Computed values

compound  symmetry  case  theory  result
C<sub>9</sub>H<sub>5</sub>N  P-1, triclinic  -0.75% (001) biaxial strain  r2SCAN+rVV10  computed E<sub>g</sub> (direct) 3.137 eV
InTe<sub>2</sub>  P-3m1, trigonal  +1% (10-10) biaxial strain  LDA  computed band gap E<sub>g</sub> 0.0 eV
IrZr<sub>2</sub>Si<sub>2</sub>  Immm, orthorhombic  -  GGA-PBEsol  V/N 16 A^3/atom
C6H6Br2N2O  P-1  -  LDA  computed band gap E<sub>g</sub> 2.6 eV